TlAgZrTeSeS (P2_1/m, no. 11) | r2SCAN+rVV10 | mean atoms-in-molecules (AIM) basin volume for Tl: 28.7 Å^3 | mean atoms-in-molecules (AIM) basin volume for Ag: 19.5 Å^3 | mean atoms-in-molecules (AIM) basin volume for Zr: 13.5 Å^3 | mean atoms-in-molecules (AIM) basin volume for Te: 35.3 Å^3 | mean atoms-in-molecules (AIM) basin volume for Se: 30.4 Å^3 | mean atoms-in-molecules (AIM) basin volume for S: 25.9 Å^3
Tb4Bi3 (I-43d) | r2SCAN+rVV10 | mean atoms-in-molecules (AIM) basin volume for Tb: 20.7 Å^3 | mean atoms-in-molecules (AIM) basin volume for Bi: 40.6 Å^3
MgZr4(PO4)6 (Pc, no. 7) | r2SCAN | mean atoms-in-molecules (AIM) basin volume for Mg: 5.3 Å^3 | mean atoms-in-molecules (AIM) basin volume for Zr: 10.2 Å^3 | mean atoms-in-molecules (AIM) basin volume for P: 2.8 Å^3 | mean atoms-in-molecules (AIM) basin volume for O: 17.2 Å^3
SrEuCu2S2F2 (P4mm, no. 99) | r2SCAN | mean atoms-in-molecules (AIM) basin volume for Sr: 16.5 Å^3 | mean atoms-in-molecules (AIM) basin volume for Eu: 17.8 Å^3 | mean atoms-in-molecules (AIM) basin volume for Cu: 12.6 Å^3 | mean atoms-in-molecules (AIM) basin volume for S: 23.4 Å^3 | mean atoms-in-molecules (AIM) basin volume for F: 13.1 Å^3
CdCrF6 (R-3, no. 148) | r2SCAN+U | mean atoms-in-molecules (AIM) basin volume for Cd: 14.3 Å^3 | mean atoms-in-molecules (AIM) basin volume for Cr: 6.3 Å^3 | mean atoms-in-molecules (AIM) basin volume for F: 14.3 Å^3
SmCuIn (P-62m, no. 189) | r2SCAN | mean atoms-in-molecules (AIM) basin volume for Sm: 20.0 Å^3 | mean atoms-in-molecules (AIM) basin volume for Cu: 20.2 Å^3 | mean atoms-in-molecules (AIM) basin volume for In: 25.0 Å^3
CsSb2 (C2/m, no. 12) | r2SCAN+rVV10 | mean atoms-in-molecules (AIM) basin volume for Cs: 40.0 Å^3 | mean atoms-in-molecules (AIM) basin volume for Sb: 39.5 Å^3
MnZnAl2 (I-4m2, no. 119) | r2SCAN | mean atoms-in-molecules (AIM) basin volume for Mn: 15.5 Å^3 | mean atoms-in-molecules (AIM) basin volume for Zn: 16.6 Å^3 | mean atoms-in-molecules (AIM) basin volume for Al: 12.0 Å^3
LiYb2Pt2 (Immm, no. 71) | r2SCAN | mean atoms-in-molecules (AIM) basin volume for Li: 3.3 Å^3 | mean atoms-in-molecules (AIM) basin volume for Yb: 17.2 Å^3 | mean atoms-in-molecules (AIM) basin volume for Pt: 31.4 Å^3
InIBr (C2) | r2SCAN+rVV10 | mean atoms-in-molecules (AIM) basin volume for In: 25.4 Å^3 | mean atoms-in-molecules (AIM) basin volume for I: 49.9 Å^3 | mean atoms-in-molecules (AIM) basin volume for Br: 39.7 Å^3
RhF4 (Cmmm, no. 65) | r2SCAN+rVV10 | mean atoms-in-molecules (AIM) basin volume for Rh: 10.7 Å^3 | mean atoms-in-molecules (AIM) basin volume for F: 12.7 Å^3
Ag3OF (C2/m, no. 12) | r2SCAN | mean atoms-in-molecules (AIM) basin volume for Ag: 17.4 Å^3 | mean atoms-in-molecules (AIM) basin volume for O: 11.0 Å^3 | mean atoms-in-molecules (AIM) basin volume for F: 11.3 Å^3
Ti2NiRh5 (Pbam, no. 55) | r2SCAN | mean atoms-in-molecules (AIM) basin volume for Ti: 8.8 Å^3 | mean atoms-in-molecules (AIM) basin volume for Ni: 11.8 Å^3 | mean atoms-in-molecules (AIM) basin volume for Rh: 15.8 Å^3
Na3InPu3Se8 (R-3m, no. 166) | r2SCAN+rVV10 | mean atoms-in-molecules (AIM) basin volume for Na: 9.6 Å^3 | mean atoms-in-molecules (AIM) basin volume for In: 17.0 Å^3 | mean atoms-in-molecules (AIM) basin volume for Pu: 20.9 Å^3 | mean atoms-in-molecules (AIM) basin volume for Se: 37.0 Å^3
YTiS3 (Pnma) | r2SCAN | mean atoms-in-molecules (AIM) basin volume for Y: 14.3 Å^3 | mean atoms-in-molecules (AIM) basin volume for Ti: 9.6 Å^3 | mean atoms-in-molecules (AIM) basin volume for S: 25.1 Å^3
CoV3Sb2(PO4)6 (P1, no. 1) | r2SCAN+U | mean atoms-in-molecules (AIM) basin volume for Co: 9.8 Å^3 | mean atoms-in-molecules (AIM) basin volume for V: 7.6 Å^3 | mean atoms-in-molecules (AIM) basin volume for Sb: 20.8 Å^3 | mean atoms-in-molecules (AIM) basin volume for P: 2.9 Å^3 | mean atoms-in-molecules (AIM) basin volume for O: 15.6 Å^3
MnIr2 (Pnma, no. 62) | r2SCAN | mean atoms-in-molecules (AIM) basin volume for Mn: 9.4 Å^3 | mean atoms-in-molecules (AIM) basin volume for Ir: 16.0 Å^3
Sr2Pd6ZnB (R-3m) | r2SCAN | mean atoms-in-molecules (AIM) basin volume for Sr: 18.3 Å^3 | mean atoms-in-molecules (AIM) basin volume for Pd: 21.1 Å^3 | mean atoms-in-molecules (AIM) basin volume for Zn: 15.4 Å^3 | mean atoms-in-molecules (AIM) basin volume for B: 6.3 Å^3
Ca2MgBiN (P4/mmm) | r2SCAN | mean atoms-in-molecules (AIM) basin volume for Ca: 13.6 Å^3 | mean atoms-in-molecules (AIM) basin volume for Mg: 7.3 Å^3 | mean atoms-in-molecules (AIM) basin volume for Bi: 50.0 Å^3 | mean atoms-in-molecules (AIM) basin volume for N: 21.7 Å^3
Ni3Ga (Pm-3m) | r2SCAN | mean atoms-in-molecules (AIM) basin volume for Ni: 11.1 Å^3 | mean atoms-in-molecules (AIM) basin volume for Ga: 10.9 Å^3
Y6MnSn2S14 (P3, no. 143) | r2SCAN | mean atoms-in-molecules (AIM) basin volume for Y: 14.7 Å^3 | mean atoms-in-molecules (AIM) basin volume for Mn: 11.0 Å^3 | mean atoms-in-molecules (AIM) basin volume for Sn: 16.2 Å^3 | mean atoms-in-molecules (AIM) basin volume for S: 26.8 Å^3
K5PPo (P4/mmm, no. 123) | r2SCAN+rVV10 | mean atoms-in-molecules (AIM) basin volume for K: 25.5 Å^3 | mean atoms-in-molecules (AIM) basin volume for P: 59.8 Å^3 | mean atoms-in-molecules (AIM) basin volume for Po: 74.0 Å^3
Rb3Ac2PuTe6 (C2/m, no. 12) | r2SCAN+rVV10 | mean atoms-in-molecules (AIM) basin volume for Rb: 30.4 Å^3 | mean atoms-in-molecules (AIM) basin volume for Ac: 27.8 Å^3 | mean atoms-in-molecules (AIM) basin volume for Pu: 24.1 Å^3 | mean atoms-in-molecules (AIM) basin volume for Te: 54.5 Å^3
Tb2Au5F21 (P-1, no. 2) | r2SCAN | mean atoms-in-molecules (AIM) basin volume for Tb: 12.7 Å^3 | mean atoms-in-molecules (AIM) basin volume for Au: 18.5 Å^3 | mean atoms-in-molecules (AIM) basin volume for F: 13.9 Å^3